Computed values

Within r2SCAN+rVV10, the reaction Al* + 3 F* + 2 Hhfac(g) → Al vacancy + AlF(hfac)2(g) + 2 HF(g) at a top Al atom (originally bonded to 2 O and 2 F) on amorphous Al2O3 with 7.2 F per nm² (1.11 nm² cell) (remark: this method missed its lab check on which materials etch; one patch of a glass that a learned potential made; the surface is metastable, as it has a lower form) is found to have a total reaction energy per atom removed of 2.25 eV.